Lu2S2O6ClF [Pm]
functional: GGA-PBEsol
static dielectric constant: 8

WCaBa2O6 [Fm-3m]
functional: r²SCAN
static dielectric constant: 32

SbAsN2O2 [P1]
functional: GGA-PBEsol
static dielectric constant: 8

InGa6P7 [R3m], at 2 GPa
functional: GGA-PBEsol
remark: doubtful
static dielectric constant: 13

CdBeSe2 [P-4m2], lattice parameters set to BeZnSe2 values
functional: r²SCAN+D4
static dielectric constant: 9

zinc-blende CdS [F-43m], +1.6% uniaxial deformation along [111]
functional: DFT-LDA
remark: doubtful
static dielectric constant: 10
observed: unstrained CdS (P63mc): static permittivity = 9.1

HfMg2O4 [C2/m], -1.5% biaxial strain parallel to (100)
functional: GGA-PBEsol
static dielectric constant: 13

Zn2CdTe3 [Cc]
functional: GGA-PBEsol
remark: doubtful
static dielectric constant: 12

Zn4SSe2Te [I-42m], -3% uniaxial deformation along [001]
functional: GGA-PBEsol
remark: doubtful
static dielectric constant: 10

YSeF [Pnma]
functional: GGA-PBEsol
static dielectric constant: 13

Ca4AsSeSCl [I-4m2], +1% uniaxial deformation along [100]
functional: GGA-PBEsol
remark: doubtful
static dielectric constant: 13

Ca4PCl5 [C2/m], +1% uniaxial deformation along [100]
functional: r²SCAN
static dielectric constant: 7

WPtBaO6 [P312]
functional: GGA-PBEsol
static dielectric constant: 15

KHS [P21/m]
functional: r²SCAN
static dielectric constant: 6

SrCoO6Br [P312], -0.5% uniaxial strain along [0001]
functional: r²SCAN
static dielectric constant: 10

2H-CuScO2 [P63/mmc], -2% uniaxial deformation along [1-100]
functional: GGA-PBEsol
static dielectric constant: 13